Formula & Symmetry & System & Functional & Remark & Result \\
\hline
monoclinic Bi$_{4}$S$_{4}$BrCl$_{3}$ & No. 6 & - & LAK & doubtful: it includes the strain energy of another functional's geometry & formation energy from the elements -0.79 eV atom⁻¹ \\
monoclinic Ga$_{2}$Al$_{2}$SiO$_{8}$ & No. 12 & - & MACE-MPA-0+D3(BJ) (machine-learned potential) & - & min. optical phonon freq. at Γ (imag. as negative) 159.7 1/cm \\
orthorhombic PtSn$_{4}$ & No. 68 & (001)-oriented surface, 9.8 Å slab & PW91 & doubtful: it includes the strain energy of another functional's geometry & surface energy per unit area 0.57 J/m^2 \\
triclinic HfZr$_{3}$O$_{4}$S$_{2}$Te$_{2}$ & No. 1 & - & DFT-LDA & - & crystal density 7.098 g/cm3; mean nearest-neighbour distance 2.274 Å; unit-cell edge length a 5.781 Å; b-axis lattice constant 5.816 Å; lattice constant c 5.818 Å; average distance d$_{avg}$ from Zr to the 3 nearest atoms 2.112 Å \\